First-principles data

1. diamond-cubic germanium, N_Ge, at the measured lattice, charge -1, atom: Ge with 1 N at 1.94 Å and 3 Ge at 2.44 to 2.53 Å, 1.9 Å from the defect: PBEsol ΔSCF on r2SCAN geometries (remark: such values missed their lab check; one k-point can split like atoms by about 0.3 eV) ΔEB(Ge 2p) relative to the perfect crystal 0.22 eV
2. zinc-blende Si0.5Ge0.5 (F-43m, #216), F_i, an ordered alloy, charge -1, atom: Ge with 4 Si at 2.41 to 2.52 Å, 4.4 Å from the defect: PBEsol ΔSCF on r2SCAN geometries (remark: such values missed their lab check; one k-point can split like atoms by about 0.3 eV) ΔEB(Ge 2p) relative to the perfect crystal -0.54 eV